Q: What does r2SCAN+rVV10 give for polar orthorhombic (Pca21) HfO2 with Gd on 12.5% of the cation sites and F on 6.25% of the anion sites (stress-free, one quasi-random Hf28Gd4O60F4 cell, uniform polarization reversal with the polar and spacer layers swapping roles) (remark: not checked against measurements)?
A: The energy difference between the reversed and initial states at fixed dopant positions is 71.1 meV per formula unit and the ferroelectric polarization P_s along c, half of the total reversal 2P_s is 49.0 μC/cm2.

Task: estimate the DFT (LDA) result for the polar Pca2₁ phase of Hf0.5Zr0.5O2 with 6.25 cat.% Ge and 6.25 cat.% Ce (stress-free, single Hf14Zr14Ge2Ce2O64 special quasirandom structure, collective polarization reversal through the nonpolar tetragonal intermediate) (remark: not checked against measurements).
Answer: energy difference between the reversed and initial states at fixed dopant positions -7.3 meV per formula unit and ferroelectric polarization P_s along c, half of the total reversal 2P_s 45.1 μC/cm2

Q: What does r2SCAN+rVV10 give for the polar Pca2₁ phase of HfO2 with 12.5 cat.% Al and 6.25 cat.% W (stress-free, single Hf26Al4W2O64 special quasirandom structure, collective polarization reversal through the nonpolar tetragonal intermediate) (remark: not checked against measurements; the tetragonal structure is distorted)?
A: The energy difference between the reversed and initial states at fixed dopant positions is -14.9 meV per formula unit and the ferroelectric polarization P_s along c, half of the total reversal 2P_s is 40.0 μC/cm2.

Q: What does DFT-r2SCAN give for HfO2, polar orthorhombic Pca21 structure, O sublattice 1.56% vacant with no charge compensation ((001) film at 0% biaxial strain (Hf32O63 cell), homogeneous polar-to-reversed-polar path via tetragonal symmetry) (remark: not checked against measurements)?
A: The energy difference between the reversed and initial states at fixed dopant positions is 0.0 meV per formula unit and the ferroelectric polarization P_s along c, half of the total reversal 2P_s is 52.7 μC/cm2.